Computed values

crystal & symmetry & theory & result \\
\hline
ScMn6Ge6 & P6/mmm & r²SCAN & resistivity × MFP, worst axis 90.5 ×10⁻¹⁶ Ω m² \\
rhombohedral Y2Au6Al3 & R-3c, No. 167 & r²SCAN & resistivity × MFP, worst axis 28.1 ×10⁻¹⁶ Ω m² \\
monoclinic Ba2Pt5B4 & C2/m, No. 12 & r²SCAN & resistivity × MFP, worst axis 55.8 ×10⁻¹⁶ Ω m² \\
orthorhombic Sr4Zn3In & Pmm2, No. 25 & r²SCAN & resistivity × MFP, worst axis 56.7 ×10⁻¹⁶ Ω m² \\
La8Ga2Sn & C2/m & r²SCAN & resistivity × MFP, worst axis 39.8 ×10⁻¹⁶ Ω m² \\
orthorhombic Zr6ZnS2 & Pnnm, No. 58 & r²SCAN & resistivity × MFP, worst axis 55.8 ×10⁻¹⁶ Ω m² \\
tetragonal Ti3Ru2Pd & P4/mmm, No. 123 & r²SCAN & resistivity × MFP, worst axis 11.3 ×10⁻¹⁶ Ω m² \\
tetragonal YGa2Sn & P4/mmm, No. 123 & r²SCAN & resistivity × MFP, worst axis 11.1 ×10⁻¹⁶ Ω m² \\
tetragonal trizinc diantimonide & P-421m, No. 113 & r²SCAN & resistivity × MFP, worst axis 345 ×10⁻¹⁶ Ω m² \\
tetragonal Pd3Sb & I4/mmm, No. 139 & r²SCAN & resistivity × MFP, worst axis 25.3 ×10⁻¹⁶ Ω m² \\
Sc5Ni9Si7 & P-6 & r²SCAN & resistivity × MFP, worst axis 61.6 ×10⁻¹⁶ Ω m² \\
monoclinic Mg3RhBi & Pm, No. 6 & r²SCAN & resistivity × MFP, worst axis 56.0 ×10⁻¹⁶ Ω m² \\
tetragonal Ti3NiRu2 & P4/mmm, No. 123 & r²SCAN & resistivity × MFP, worst axis 25.3 ×10⁻¹⁶ Ω m² \\
tetragonal Ni6SiS2 & I4mm, No. 107 & r²SCAN & resistivity × MFP, worst axis 140 ×10⁻¹⁶ Ω m² \\
orthorhombic Zr5GeBi2 & Pbam, No. 55 & r²SCAN & resistivity × MFP, worst axis 38.2 ×10⁻¹⁶ Ω m² \\
tetragonal Hf3Te2 & I4/mmm, No. 139 & r2SCAN+rVV10 & resistivity × MFP, worst axis 150 ×10⁻¹⁶ Ω m² \\
orthorhombic Sc6RhCu5 & Cmmm, No. 65 & r²SCAN & resistivity × MFP, worst axis 12.7 ×10⁻¹⁶ Ω m² \\
orthorhombic HfZr2P & Cmcm, No. 63 & r²SCAN & resistivity × MFP, worst axis 22.5 ×10⁻¹⁶ Ω m² \\
monoclinic CsV5Se8 & C2/m, No. 12 & r²SCAN & resistivity × MFP, worst axis 282 ×10⁻¹⁶ Ω m²; current spin polarisation P 100 % \\
Mn2Te3Se & Pm & r2SCAN+rVV10 & resistivity × MFP, worst axis 26.2 ×10⁻¹⁶ Ω m²; current spin polarisation P 63 % \\
VMoPt4 & Pmmm & r²SCAN & resistivity × MFP, worst axis 21.8 ×10⁻¹⁶ Ω m² \\
orthorhombic TbPtSn & Pnma, No. 62 & r²SCAN & resistivity × MFP, worst axis 27.8 ×10⁻¹⁶ Ω m² \\
Y2MnCu3Ga4 & P-4m2 & r²SCAN & resistivity × MFP, worst axis 63.2 ×10⁻¹⁶ Ω m² \\
monoclinic RhIn8Bi2 & Cm, No. 8 & r²SCAN & resistivity × MFP, worst axis 27.8 ×10⁻¹⁶ Ω m² \\
Sc6NiGa5 & Cmmm & r²SCAN & resistivity × MFP, worst axis 26.6 ×10⁻¹⁶ Ω m²; current spin polarisation P -2 % \\
tetragonal TaPd12Ga3 & P4/mmm, No. 123 & r²SCAN & resistivity × MFP, worst axis 25.9 ×10⁻¹⁶ Ω m² \\
monoclinic La3Ru2Al3 & C2/m, No. 12 & r²SCAN & resistivity × MFP, worst axis 37.2 ×10⁻¹⁶ Ω m² \\
tetragonal PaOTe & P4/nmm, No. 129 & r2SCAN+rVV10 & resistivity × MFP, worst axis 112 ×10⁻¹⁶ Ω m²; current spin polarisation P 68 % \\
monoclinic Nb4Pd4Pt3 & C2/m, No. 12 & r²SCAN & resistivity × MFP, worst axis 47.8 ×10⁻¹⁶ Ω m² \\
orthorhombic MgZrAgSn & Pmmm, No. 47 & r²SCAN & resistivity × MFP, worst axis 31.8 ×10⁻¹⁶ Ω m² \\
tetragonal La2ZrRh4As3 & P-4m2, No. 115 & r²SCAN & resistivity × MFP, worst axis 42.0 ×10⁻¹⁶ Ω m² \\
monoclinic Sr2GaBiAs & P21/m, No. 11 & r2SCAN+rVV10 & resistivity × MFP, worst axis 431 ×10⁻¹⁶ Ω m² \\